DFT results

Within r²SCAN+SOC, trigonal Nb2MoSe2Te4 (space group P3m1) is found to have a density of states within about 0.4 eV of the Fermi level of 0.592 states/eV per atom.